Within PBEsol, CsRbK2Pt2Te4 (No. 5) is found to have a transverse speed of sound in a polycrystal of 1.228 km/s and an elastic Debye temperature of 126.9 K.
Nb8Sn3AuC4 (No. 44) was studied in PET-OMat-S (machine-learned potential), where its transverse speed of sound in a polycrystal equals 3.053 km/s and its elastic Debye temperature equals 403.1 K.
Within SevenNet-0 (machine-learned potential), Y3Cu4SiGe3 (No. 44) is found to have a transverse speed of sound in a polycrystal of 2.375 km/s and an elastic Debye temperature of 305.0 K.
Al6B2N2As5P (No. 1) was studied in PET-OMat-S (machine-learned potential), where its transverse speed of sound in a polycrystal equals 3.725 km/s and its elastic Debye temperature equals 476.4 K.
MnFe4Ni2Ga (Amm2) was studied in PET-OMat-S (machine-learned potential), where its transverse speed of sound in a polycrystal equals 2.700 km/s and its elastic Debye temperature equals 399.0 K.
Within r2SCAN, Rh2Ir5Pt (No. 21) is found to have a transverse speed of sound in a polycrystal of 3.181 km/s and an elastic Debye temperature of 434.5 K.
Within PET-OMAD-S (machine-learned potential), ZnCdGe2P2As2 (No. 5) is found to have a transverse speed of sound in a polycrystal of 2.615 km/s and an elastic Debye temperature of 308.8 K.
Ti3Cu2AgS8 (No. 166) was studied in r2SCAN, where its transverse speed of sound in a polycrystal equals 2.506 km/s and its elastic Debye temperature equals 318.9 K.
Cd4Hg2SeSTe4 (C222) was studied in PET-OMat-S (machine-learned potential), where its transverse speed of sound in a polycrystal equals 1.513 km/s and its elastic Debye temperature equals 156.7 K.
Within PBEsol, Fe6Co (No. 139) is found to have a transverse speed of sound in a polycrystal of 3.426 km/s and an elastic Debye temperature of 513.0 K.
CoRuCu16 (No. 12) was studied in MACE-MPA-0 (machine-learned potential), where its transverse speed of sound in a polycrystal equals 2.372 km/s and its elastic Debye temperature equals 345.0 K.
Within PET-OMAD-S (machine-learned potential), Au4Cu2LiZn2 (No. 12) is found to have a transverse speed of sound in a polycrystal of 1.562 km/s and an elastic Debye temperature of 215.5 K.
Within PET-OMAD-S (machine-learned potential), Ta2NbMo9 (No. 71) is found to have a transverse speed of sound in a polycrystal of 2.689 km/s and an elastic Debye temperature of 358.4 K.
Within r2SCAN, InAl3As3P (No. 6) is found to have a transverse speed of sound in a polycrystal of 3.248 km/s and an elastic Debye temperature of 375.5 K.
ZrTi2Pt2NiGe3 (No. 8) was studied in MACE-MPA-0 (machine-learned potential), where its transverse speed of sound in a polycrystal equals 2.573 km/s and its elastic Debye temperature equals 329.0 K.
Within PET-OMat-S (machine-learned potential), Y2Ni8SiGe (No. 71) is found to have a transverse speed of sound in a polycrystal of 2.978 km/s and an elastic Debye temperature of 413.0 K.
Within PET-MAD-S 1.6 (machine-learned potential), KNa2YBrCl5 (No. 1) is found to have a transverse speed of sound in a polycrystal of 1.745 km/s and an elastic Debye temperature of 189.3 K.
Within PET-OMat-S (machine-learned potential), Ag4Zn4AlGa3Te12 (No. 1) is found to have a transverse speed of sound in a polycrystal of 1.750 km/s and an elastic Debye temperature of 185.6 K.
Ti2NbVPt12 (No. 139) was studied in MACE-MPA-0 (machine-learned potential), where its transverse speed of sound in a polycrystal equals 2.492 km/s and its elastic Debye temperature equals 333.2 K.
Within EAM (force field), Fe12Co3Ni (No. 221) is found to have a transverse speed of sound in a polycrystal of 2.983 km/s and an elastic Debye temperature of 439.4 K.
Within MACE-MPA-0 (machine-learned potential), Y6BiSb2O6 (Fmmm) is found to have a transverse speed of sound in a polycrystal of 2.225 km/s and an elastic Debye temperature of 273.9 K.
Within PBEsol, ScIn3S6 (No. 11) is found to have a transverse speed of sound in a polycrystal of 2.439 km/s and an elastic Debye temperature of 297.7 K.
Within PET-OMat-S (machine-learned potential), HfZrZn2Ga4 (No. 139) is found to have a transverse speed of sound in a polycrystal of 2.543 km/s and an elastic Debye temperature of 328.7 K.
Within r2SCAN, Lu2Sc4Al2N (No. 139) is found to have a transverse speed of sound in a polycrystal of 3.151 km/s and an elastic Debye temperature of 380.7 K.